First-principles data

## bare monoclinic HfO2(001), surface Hf atom (bonded to 5 O, and to N of the adsorbate; 0.9 Å below the adsorbate-free surface's top heavy atom) beside intact adsorbed N2O, coverage 0.95 per nm²
r²SCAN+rVV10 results
remark: the surface is metastable, as it has a lower form
shortest Hf–O bond length: 1.93 Å
largest bond length d(Hf–O): 2.24 Å
distance from surface Hf to the bonded N atom of the adsorbate: 2.55 Å